DFT results

According to r²SCAN+rVV10, the etch step (*Si)(*SiH)SiI2 + HI(g) → (*Si)SiI3 + *SiH2 (HI breaking the Si-Si chain bond; once the site has reacted with 1 HI) on Si(110), with one H on each top Si atom (1.25 nm² cell) (remark: other bonds change too) has a zero-point correction to the reaction energy (from the separated reactants to the product) of 0.09 eV.
At the optB88-vdW//rev-vdW-DF2 level, the reaction ZrF2* → ZrF* + F* on Al-terminated D023-ZrAl3(110) (remark: the same calculation in rev-vdW-DF2 missed its lab check; the saddle has no imaginary mode on a rigid slab) shows an activation barrier from the adsorbed reactant of 0.88 eV.
According to PBEsol, randomly placed Al vacancies in cobalt aluminide (Pm-3m, cubic) (defect concentration 12% on the Al sublattice, 6.1 per 100 sites overall, FM starting configuration) (remark: not fully relaxed) has a shortest distance from Al to the nearest Al of 2.68 Å, a shortest distance from Al to the nearest Co of 2.32 Å and a shortest distance from Co to the nearest Co of 2.17 Å.
At the r2SCAN level, an In atom (with a share of the trapped electrons; neighbours O at 2.16, 2.21 and 2.30 Å; nearest metal Ga at 2.99 Å; 3.71 Å from the defect) at interstitial H (charge -1; as a hydroxyl; nearest metals Ga at 2.4 Å, Ga at 2.7 Å, In at 2.8 Å, In at 3.0 Å and Ga at 3.1 Å) in amorphous InGaZnO_x (In/Ga/Zn molar ratio 1/4/1) (remark: a learned potential made the glass; metals trap two of the electrons, and in HSE06 such forms are almost never as stable as charge +1) shows a gain of s electrons in the atom's sphere (relative to the same atom without the defect) of 0.28.